When a Fe dopant on an In site in bixbyite In$_{2}$O$_{3}$ (space group Ia-3) (S6-symmetric In site, charge +2, 3 unpaired electrons) is calculated with DFT-HSE06, the shortest Fe–O distance around Fe (×6) is 1.92 Å and the radial force constant k$_{r}$ between Fe and each of its 6 nearest O neighbours is 3.2 eV/Å².

We ran DFT-PBEsol on the Fe interstitial in monoclinic HfO$_{2}$ (charge +3, 3 unpaired electrons) and found that its shortest Fe–O distance around Fe (×2) is 1.81 Å, its radial force constant k$_{r}$ between Fe and each of its 2 nearest O neighbours is 13.6 eV/Å², its Fe–O distance (3rd to 4th nearest O atoms) is 1.86 Å, its Fe–O bond-stretching force constant k (3rd–4th closest O atoms) is 11.2 eV/Å², its shortest Fe–Hf distance around Fe (×2) is 2.55 Å and its radial force constant k$_{r}$ between Fe and each of its 2 nearest Hf neighbours is 8.4 eV/Å².

We ran DFT-HSE06 on interstitial Fe in MgO (space group Fm-3m) (charge +1, 3 unpaired electrons) and found that its shortest Fe–O distance among the neighbors of Fe and of its initial site is 1.78 Å, its Fe–O distance for the 2nd to 3rd nearest O atoms among the neighbors of Fe and of its initial site is 1.95 Å, its shortest Fe–Mg distance among the neighbors of Fe and of its initial site is 2.11 Å, its Fe–Mg distance for the 2nd to 3rd nearest Mg atoms among the neighbors of Fe and of its initial site is 2.27 Å and its 4th shortest Fe···O contact distance among O atoms adjacent to Fe or to its initial position is 2.40 Å.

We ran DFT-r2SCAN on the Fe interstitial in corundum-type Ga$_{2}$O$_{3}$ (charge +2, 4 unpaired electrons) and found that its shortest Fe–O distance around Fe (×6) is 2.06 Å, its radial force constant k$_{r}$ between Fe and each of its 6 nearest O neighbours is 5.5 eV/Å², its shortest Fe–Ga distance around Fe (×2) is 2.31 Å and its radial force constant k$_{r}$ between Fe and each of its 2 nearest Ga neighbours is 9.0 eV/Å².

We ran DFT-HSE06 on a Fe dopant on a Zn site in ZnO (charge +1, 5 unpaired electrons) and found that its shortest Fe–O distance around Fe (×4) is 1.90 Å and its radial force constant k$_{r}$ between Fe and each of its 4 nearest O neighbours is 10.1 eV/Å².